With r2SCAN, we obtain for S1 Si1 Te1 (space group R3̄) an E_f of -0.4 eV atom⁻¹. With r²SCAN+rVV10, we obtain for Co1 Mn3 O8 Rb1 (space group Cm) an E_f of -2.0 eV atom⁻¹. Calculations on Cl1 Hg1 (space group P2₁/c) with r²SCAN+rVV10 yield an E_f of -0.7 eV atom⁻¹. In the lab, Hg2Cl2 (I4/mmm) shows a formation enthalpy of -265.22 kJ/mol (298 K). Calculations on Y2HfO5 (space group Cm) with HSE06 yield an E_f of -3.6 eV atom⁻¹. Calculations on Cl4 O1 Re1 Tl1 (space group C2/m) with r²SCAN+rVV10 yield an E_f of -1.2 eV atom⁻¹. Calculations on Au1 Li1 Mg1 (space group Pnma) with r2SCAN yield an E_f of -0.5 eV atom⁻¹. With r2SCAN, we obtain for B1 Co1 Ti1 (space group Pmma) (treated as non-magnetic) an E_f of -0.7 eV atom⁻¹. With PBE, we obtain for Ba3Gd2Sc2O9 (space group R32) an E_f of -3.2 eV atom⁻¹. Calculations on Cr1 Cu1 Se4 Zr2 (space group P3̄m1) with r²SCAN+rVV10 yield an E_f of -1.0 eV atom⁻¹. Calculations on Hf1 Mn6 Sn6 (space group P6/mmm) with r2SCAN yield an E_f of -0.1 eV atom⁻¹. With r2SCAN, we obtain for Fe2 Ge2 Sr1 (space group Pmmn) an E_f of -0.3 eV atom⁻¹. With HSE06, we obtain for Sm4Fe3GeO12 (space group P1) an E_f of -2.7 eV atom⁻¹. With PBE, we obtain for Ce1 Pt1 Si1 (space group P6̄m2) an E_f of -1.1 eV atom⁻¹. With r²SCAN+rVV10, we obtain for Cs1 Ga1 S3 (space group P2₁/c) an E_f of -1.0 eV atom⁻¹. With r²SCAN+rVV10, we obtain for LiAuCl2 (space group Ibam) an E_f of -1.2 eV atom⁻¹. Calculations on F6 K1 Mo1 Nb2 (space group R3̄m) with r²SCAN+U yield an E_f of -2.1 eV atom⁻¹. With r2SCAN, we obtain for Ga1 Ni1 Pt2 (space group I4/mmm) an E_f of -0.5 eV atom⁻¹. With r²SCAN+rVV10, we obtain for Be1 Bi1 Cl5 (space group P2₁/c) an E_f of -1.4 eV atom⁻¹. Calculations on MnFe2O4 (space group I-4) with r²SCAN+U yield an E_f of -1.7 eV atom⁻¹. As measured, MnFe2O4 (cubic, Fd-3m) has a formation enthalpy of -1228.8 kJ/mol (298 K). Calculations on Gd2Ga9 (space group P-62m) with r2SCAN yield an E_f of -0.3 eV atom⁻¹. Calculations on Ag1 As1 Sr1 (space group P6₃/mmc) with r²SCAN+rVV10 yield an E_f of -0.9 eV atom⁻¹. With PBE, we obtain for Li2 Pt1 Zr1 (space group F4̄3m) an E_f of -0.5 eV atom⁻¹. Calculations on Ba1 Te1 (space group P6₃/mmc) with PBE yield an E_f of -1.8 eV atom⁻¹. Experiment gives Ba1 Te1 (Fm-3m) a formation enthalpy of -269.6 kJ/mol. With HSE06, we obtain for Lu2GeWO8 (space group I-4) an E_f of -2.8 eV atom⁻¹.